Simulation summary

1. Ag1 Al2 I1 S3 (Cm): PBEsol total (electronic + ionic) dielectric constant 7.6
2. Ba1 Bi2 O4 (R-3m): r²SCAN+D4 formation energy from the elements -1.82 eV atom⁻¹
3. Ga2 In2 Se3 Te1 (Cm), under biaxial strain of -1% in the (100) plane: rVV10 energy difference ΔE with respect to the unstrained lattice 1.412 meV/atom, mean in-plane stress σ_∥ (positive = tensile) -0.769 GPa
4. Cd1 S1 Se2 Te1 Zn3 (Pm): LC-ωPBE (remark: doubtful: it includes the strain energy of another functional's geometry) E_mix (ref. Cd4SSe2Te and Zn4SSe2Te, both Amm2) 19.99 meV/atom
5. Ag2CdSiS2Te2 (Fmm2): PBEsol B_0 55 GPa
6. Ba1 Ga1 Sn1 Zn2 (I4mm): SevenNet-0 (machine-learned potential) (remark: doubtful: it relaxed to a cell whose proportions differ from the given one's by over 8%) frequency of the lowest Γ-point optical mode (negative values denote imaginary frequencies) 25.34 1/cm
7. Al4 Ga1 In1 P2 Sb4 (Cm): PET-OMat-S (machine-learned potential) average volume per atom 27.7 Å³ per atom
8. Cd1 Se3 Te3 Zn5 (P3m1): Stillinger-Weber (force field) modulus of rigidity (Hill average) 27.98 GPa, Young's modulus (Voigt–Reuss–Hill average) 73.75 GPa, C11 113.3 GPa, C12 53.95 GPa, C13 43.07 GPa, C33 103.2 GPa
9. Al1 O4 Sb1 (Cmmm): PBEsol highest zone-center phonon frequency of the computed cell 782.4 1/cm
10. O1 Se3 Sr4 (R-3m): PBEsol B_0 51 GPa
11. Ga3 N7 Sc4 (R3m): vdW-DF3-opt2 (remark: doubtful: it includes the strain energy of another functional's geometry) formation energy from the elements -1.28 eV atom⁻¹
12. ordered In0.875Al0.125As (F-43m): GW (G0W0@r²SCAN) calculated energy band gap 0.59 eV
13. Be2 Hg1 Se4 Zn1 (Cm): r2SCAN average volume per atom 21.4 Å³ per atom
14. Ga3AlSbP3 (Pm): MACE-MPA-0 (machine-learned potential) elastic-constant Debye temperature T_D 345.7 K
15. C2 Mg1 S1 Sc4 (P-6m2): PET-OMat-S (machine-learned potential) C44 17.15 GPa, VRH Poisson's ratio 0.279, polycrystalline P-wave velocity 6.326 km s⁻¹, v_t (polycrystal) 3.504 km s⁻¹, elastic-constant Debye temperature T_D 446.5 K
16. CuAl (P42/mmc): r2SCAN phonon resistivity ρ_ph perpendicular to c at room temperature 8.032 micro-ohm cm, ρ_ph(300 K) along c 5.101 micro-ohm cm, electron-phonon coupling constant λ 0.265, electron mean free path λ (300 K) 17.30 nm; vs lab value: CuAl (body-centered orthorhombic): resistivity 11.4 μΩ cm